Computed values

Compound  System  Functional  Remark  Result
reaction Rh(Me-amd)(CO)2* → Rh(Me-amd)(CO)* + CO* on Rh(111) precovered with 1.9 Me-amd per nm²  1.57 nm² cell, Me-amd: N,N'-dimethylacetamidinate  rev-vdW-DF2  this method missed its lab check on clean surfaces' barriers  activation barrier from the adsorbed reactant 0.40 eV; energy of the transition state relative to the gas-phase reactant -2.96 eV
HCOOH* → COOH* + H* on Ru(0001) precovered with 5.9 CO/nm²  lateral cell area: 1.02 nm²  RPBE//rev-vdW-DF2  the barrier may be too high, as the path starts above the reactants' lowest state; the reactant is unbound in this method, so this means little  activation barrier from the adsorbed reactant 0.40 eV
SiH$_{3}$CH$_{3}$* → CH$_{3}$* + SiH$_{3}$* on silicon-terminated tetragonal MoSi$_{2}$(112) with 16.9 preadsorbed Si atoms/nm²  lateral cell area: 1.24 nm²  optB88-vdW//rev-vdW-DF2  the same calculation in rev-vdW-DF2 missed its lab check on clean surfaces' barriers; the surface itself rearranges; the layer rearranges into a lower form than its reference; the layer has a lower arrangement that the search missed; counts from the reactant's rearranged layer; the top may be too high, as its layer is in a higher form than the reactant's  activation barrier from the adsorbed reactant 1.57 eV
reaction Ir(EtCp)(chd)* → Ir(chd)* + (EtCp)* on Ir(111) precovered with 7.4 O per nm²  1.61 nm² cell, chd: 1,3-cyclohexadiene  optB88-vdW//rev-vdW-DF2  the same calculation in rev-vdW-DF2 missed its lab check on clean surfaces' barriers; includes a transfer of charge that depends on the cell, and is probably overstated; an adsorbed state may be short-lived; only an estimate, as no saddle converged  activation barrier from the adsorbed reactant 0.68 eV
the reaction Mo(C6H6)2* → Mo(cyclo[CCHCHCHCHCH])(C6H6)* + H* on Mo(321) precovered with 1.2 C6H6 per nm²  1.67 nm² cell  rev-vdW-DF2  this method missed its lab check on clean surfaces' barriers; an adsorbate's ring lies on the surface, and has nearly left its metal; DFT didn't follow the whole path  activation barrier from the adsorbed reactant 0.36 eV
reaction dmbd* → CH3C(CH)C(CH2)CH3* + H* on Al/Ru-terminated RuAl(110)  dmbd: 2,3-dimethylbutadiene  r²SCAN+rVV10//rev-vdW-DF2  the same calculation in rev-vdW-DF2 missed its lab check; the slab's lower magnetic state isn't used  activation barrier from the adsorbed reactant 0.27 eV; energy of the transition state relative to the gas-phase reactant -2.18 eV